{"compound": "Zr₂TiGeO₈", "space_group": "Pmmm, #47", "method": "GGA-PBEsol", "remark": "doubtful: the cell and its end members may not have kept one structure", "E_mix (ref. Zr₃GeO₈ and Ti₃GeO₈, both Pmmm) [meV/atom]": 44.59}